First-principles data

According to r2SCAN+rVV10, 99Ru Mössbauer spectroscopy of Au2RuBr6 in C2/c, No. 15 has a Ru Mössbauer isomer shift with respect to ruthenium metal of -0.51 mm/s, a Ru quadrupole coupling constant of 0.87 mm/s, a Vzz at the Ru nucleus of 11.3 ×10²¹ V/m² and a ruthenium electric field gradient (EFG) asymmetry parameter of 0.31.